{"compound": "gas-phase reaction SiCl3(CH2CH2CH3) + SiF(OSiH3)3 → SiFCl2(CH2CH2CH3) + SiCl(OSiH3)3", "system": "second reactant: a molecular model of a fluoride; surface modeled: silica", "method": "ωB97M-V//ωB97X-D3(BJ)", "remark": "not checked against measurements", "ΔrG(100 °C, 1 bar) [kJ mol⁻¹]": -3.0, "ΔrG(200 °C, 1 bar) [kJ mol⁻¹]": -4.0, "ΔrG(300 °C, 1 bar) [kJ mol⁻¹]": -4.8, "ΔrG(400 °C, 1 bar) [kJ mol⁻¹]": -5.6}
{"compound": "hydroxylated monoclinic HfO2(001) (bridging OH density 7.6 nm⁻²)", "system": "band of the Mo-O stretch of O bonded to Hf and Mo (one mode per cell) at the reacting site before the step O-H* + O-MoO2Cl* → (O)2MoO2* + HCl (earlier: MoO2Cl2 binds at O-H and loses Cl as HCl), supercell cross-section 1.1 nm²", "method": "PBEsol", "remark": "not checked against measurements", "surface-normal component of the infrared intensity per cell [km/mol]": 25}
{"compound": "a-InGaZnO (In:Ga:Zn = 3:1:2)", "system": "In atom (bonded to 6 O; 3.85 Å from the defect) at an O vacancy with one H 2.0 Å away (charge -1; as H on metal; the missing O was bonded to 3 In; the metals nearest to the vacant site are In at 1.7 Å, In at 1.7 Å, In at 2.2 Å, Ga at 3.6 Å and Ga at 3.6 Å)", "method": "HSE06 on r2SCAN geometries", "remark": "such values missed their lab check, which had only other elements; a learned potential made the glass; metals trap two of the electrons, and in HSE06 such forms are almost never as stable as charge +1", "C_Q(¹¹⁵In) [MHz]": 204}
{"compound": "Ge", "system": "substitutional Cu (Cu_Ge), at the measured lattice, charge -1, spin 1, about C3v symmetry, nucleus: Ge with 1 Cu at 2.35 Å and 3 Ge at 2.44 to 2.46 Å, 2.35 Å from the atom with the most spin, mean of 3 alike", "method": "PBEsol on HSE06 geometries", "remark": "the ground state is unsure; probably depends on the cell's size; sensitive to the k-mesh", "atomic spin population (Voronoi partitioning) [electrons]": 0.119}
{"compound": "hydrogen-terminated silicon (110) with one Si-H bond per top-layer atom", "system": "etch step (*Si)(*SiH)Si(OH)2 + H2O(g) → (*Si)Si(OH)3 + *SiH2 (H2O breaking the Si-Si chain bond; once the site has reacted with 1 H2O), supercell cross-section 1.25 nm²", "method": "transition-state theory on HSE06-D3(BJ)//r2SCAN+rVV10 with a ωB97M-V cluster correction", "remark": "r2SCAN+rVV10 missed its lab check on barriers", "log10 of the forward rate per vacant site (s⁻¹) from the gas at a reactant partial pressure of 1 Torr and 25 °C": -20.0, "log10 of the forward rate per vacant site (s⁻¹) from the gas at a reactant partial pressure of 1 Torr and 250 °C": -10.6, "log10 of the forward rate per vacant site (s⁻¹) from the gas at a reactant partial pressure of 1 Torr and 600 °C": -5.5, "log₁₀ of the surface reaction rate constant k (s⁻¹) from the adsorbed state at 25 °C": -16.2, "log₁₀ of the surface reaction rate constant k (s⁻¹) from the adsorbed state at 250 °C": -4.2, "log₁₀ of the surface reaction rate constant k (s⁻¹) from the adsorbed state at 600 °C": 2.2}
{"compound": "O2(ads) → 2 O(ads) on Cp-covered Ir(111) (1.9 Cp nm⁻²)", "system": "cell cross-section 1.61 nm^2", "method": "optB88-vdW//rev-vdW-DF2", "remark": "the same calculation in rev-vdW-DF2 missed its lab check on clean surfaces' barriers; the layer has a lower arrangement that the search missed; any barrier to entering the layer is left out", "ETS relative to the gas-phase reactant [eV]": -1.70}
{"compound": "short-circuited Pt(111)/wurtzite Al0.67Sc0.33N(0001)/Pt(111) capacitor", "system": "8 cation planes thick, ordered alloy with zigzag chains of the rarer cation, fcc Pt strained to fit the film, abrupt single-domain model, with 1 N removed and 1 O added for each outermost cation at its top interface, polarized toward the top interface", "method": "r2SCAN+rVV10", "remark": "not checked against measurements; a band edge is near the Fermi level in r2SCAN+rVV10, so carriers may spill into the film", "zero-field Pz of the mid-film structure (layered hexagonal reference) [μC cm⁻²]": 93.5, "electric flux density at the center of the film [μC cm⁻²]": 88.7}
{"compound": "the reaction TiCl4* + Al* → TiCl3* + AlCl* on Al-terminated Al3Ti(110) precovered with 17.1 Al per nm²", "system": "1.4 nm² cell", "method": "rev-vdW-DF2", "remark": "this method missed its lab check on clean surfaces' barriers; includes a transfer of charge that depends on the cell, and is probably overstated; the surface itself rearranges; the layer rearranges into a higher form than its reference, and a lower one may exist; the path may rise further; only an estimate, as no saddle converged", "activation barrier from reactants adsorbed at infinite separation [eV]": 0.24}